Calculated properties

Within PBEsol, the neutral point defect V_Zn (site 1 of 8) in ordered ZnS0.5Se0.25Te0.25 (space group P3m1, trigonal) (48-site supercell, all Δμ = 0 relative to the elemental phases) is found to have an E_form of 1.87 eV.

Within PET-OMat-S (machine-learned potential), the neutral point defect Mg_i in MgSe2 (space group Pnnm, orthorhombic) (Se-rich environment, 24 atoms per supercell) is found to have an E_form of 2.10 eV.

Within PBEsol, a neutral Rh vacancy in Sr3RhN3 (space group P63/m) (28-atom cell, from the pure elements) is found to have an E_form of 3.65 eV.

A neutral Y vacancy in YNi4Al (space group Cmmm) (36-atom cell, from the pure elements) was studied in SOGGA (remark: doubtful: it includes the strain energy of another functional's geometry), where its E_form equals 5.09 eV.

A neutral Al-on-As antisite (next to 6 In) in In2AlAs3 (space group P-3m1) (24-atom cell, from the pure elements) was studied in mBEEF (remark: doubtful: it includes the strain energy of another functional's geometry), where its E_form equals 0.78 eV.

Within r²SCAN, the neutral point defect Ta_Nb (site 3 of 3) in ordered HfTa0.25Nb0.75N2 (space group Pm, monoclinic) (32-site supercell, all Δμ = 0 relative to the elemental phases) is found to have an E_form of 0.14 eV.

The neutral point defect F_i in ordered Ga0.625Al0.375P0.625As0.375 (space group P1, triclinic) (32-site supercell, all Δμ = 0 relative to the elemental phases) was studied in WC (remark: doubtful: it includes the strain energy of another functional's geometry), where its E_form equals -2.39 eV.

The neutral point defect Ni_i in NiCuTe (space group F-43m, cubic) (24-site supercell, all Δμ = 0 relative to the elemental phases) was studied in HSE06 (remark: doubtful: it includes the strain energy of another functional's geometry), where its E_form equals 0.39 eV.

Within PBEsol, a neutral Te vacancy in KScSeTe (space group R3m) (28-atom cell, from the pure elements) (remark: doubtful) is found to have an E_form of 3.20 eV.

Within SevenNet-0 (machine-learned potential), the neutral point defect Zr_Nb (site 1 of 2) in ZrNb3C4 (space group R-3m, rhombohedral) (32-site supercell, all Δμ = 0 relative to the elemental phases) is found to have an E_form of -0.73 eV.

Within HSE06, a neutral B interstitial in Ba2PtInO6 (space group Fm-3m) (30-atom cell, from the pure elements) (remark: doubtful: it includes the strain energy of another functional's geometry) is found to have an E_form of -3.34 eV.

Within r²SCAN, the neutral point defect V_Mo in Hf2MoGa5 (space group I4/mmm, tetragonal) (32-site supercell, all Δμ = 0 relative to the elemental phases) is found to have an E_form of 0.10 eV.

The neutral point defect As_Al (site 2 of 5) in In2Al5As6Sb (space group Cm, monoclinic) (42-site supercell, all Δμ = 0 relative to the elemental phases) was studied in vdW-DF3-opt1 (remark: doubtful: it includes the strain energy of another functional's geometry), where its E_form equals 2.22 eV.

The neutral point defect Vac_O (2-fold site) in magnesium pyrovanadate (space group C2/m, monoclinic) (33-site supercell, all Δμ = 0 relative to the elemental phases) was studied in SOGGA (remark: doubtful: it includes the strain energy of another functional's geometry), where its E_form equals 3.80 eV.

Within TM, the neutral point defect V_Pt in BaPtTe (space group P6_3/mmc, hexagonal) (24-site supercell, all Δμ = 0 relative to the elemental phases) (remark: doubtful: it includes the strain energy of another functional's geometry) is found to have an E_form of -0.14 eV.

The neutral point defect V_O (site 2 of 3) in MgY2ZrO6 (space group P2_1/c, monoclinic) (40-site supercell, all Δμ = 0 relative to the elemental phases) was studied in r²SCAN, where its E_form equals 6.99 eV.

Within rev-vdW-DF2, the neutral point defect V_Se (site 1 of 3) in ordered Hf0.75Zr0.25Se0.75Te1.25 (space group P3m1, trigonal) (48-site supercell, all Δμ = 0 relative to the elemental phases) (remark: doubtful: it includes the strain energy of another functional's geometry) is found to have an E_form of 4.26 eV.

The neutral point defect V_Ta in TaNb5As2P4 (space group P1, triclinic) (48-site supercell, all Δμ = 0 relative to the elemental phases) was studied in r²SCAN, where its E_form equals 4.54 eV.

The neutral point defect V_Pd in Pt2PdAl (space group P4/mbm, tetragonal) (32-site supercell, all Δμ = 0 relative to the elemental phases) was studied in PBEsol, where its E_form equals 1.59 eV.

Within r²SCAN, the neutral point defect V_Mg (next to 3 Se and 1 Te) in ordered Mg0.4Cd0.6Se0.4Te0.6 (space group Cm, monoclinic) (30-site supercell, all Δμ = 0 relative to the elemental phases) is found to have an E_form of 4.67 eV.

The neutral point defect V_Br in Rb2MgCl2Br2 (space group I4/mmm, tetragonal) (35-site supercell, all Δμ = 0 relative to the elemental phases) was studied in HSE06 (remark: doubtful: it includes the strain energy of another functional's geometry), where its E_form equals 4.20 eV.

Within AM05, the neutral point defect H_i in Nb4VN5 (space group P-6m2, hexagonal) (40-site supercell, all Δμ = 0 relative to the elemental phases) (remark: doubtful: it includes the strain energy of another functional's geometry) is found to have an E_form of 0.65 eV.

Within SevenNet-0 (machine-learned potential), the neutral point defect V_In (6-fold site) in CdInGaO4 (space group Cm, monoclinic) (28-site supercell, all Δμ = 0 relative to the elemental phases) is found to have an E_form of 7.50 eV.

The neutral point defect O_i in TiMoS3Se (space group R3m, rhombohedral) (24-site supercell, all Δμ = 0 relative to the elemental phases) was studied in r²SCAN+D3(BJ) (remark: doubtful: it includes the strain energy of another functional's geometry), where its E_form equals -1.78 eV.

Within r²SCAN, the neutral point defect V_Zr in Zr2TiAu (space group P4/mmm, tetragonal) (32-site supercell, all Δμ = 0 relative to the elemental phases) is found to have an E_form of 2.25 eV.

The neutral point defect V_Fe in YFe2BSi (space group I4mm, tetragonal) (25-site supercell, all Δμ = 0 relative to the elemental phases) was studied in BEEF-vdW (remark: doubtful: it includes the strain energy of another functional's geometry), where its E_form equals 2.10 eV.

Within HSE06, a neutral Pd interstitial in Ti2PdN (space group P63/mmc) (32-atom cell, from the pure elements) (remark: doubtful: it includes the strain energy of another functional's geometry) is found to have an E_form of 4.42 eV.

A neutral Y-on-Fe antisite (site 2 of 2) in YFe6Ga6 (space group Immm) (26-atom cell, from the pure elements) was studied in HSE06 (remark: doubtful: it includes the strain energy of another functional's geometry), where its E_form equals 3.56 eV.

A neutral Te vacancy in Na2SiTeO6 (space group R3) (40-atom cell, from the pure elements) was studied in PBEsol, where its E_form equals 12.91 eV.

Within WC, the neutral point defect V_Ba in Ba2Au2SnAs (space group P-6m2, hexagonal) (24-site supercell, all Δμ = 0 relative to the elemental phases) (remark: doubtful: it includes the strain energy of another functional's geometry) is found to have an E_form of 4.44 eV.

Within HSE06, the neutral point defect V_Sc (next to 1 Sc, 3 Y and 12 Zn) in YSc3Zn8 (space group P3m1, trigonal) (36-site supercell, all Δμ = 0 relative to the elemental phases) (remark: doubtful: it includes the strain energy of another functional's geometry) is found to have an E_form of 1.13 eV.

Within PBEsol, the neutral point defect V_Cu in ZrCuAl2 (space group P4/mmm, tetragonal) (32-site supercell, all Δμ = 0 relative to the elemental phases) is found to have an E_form of 1.78 eV.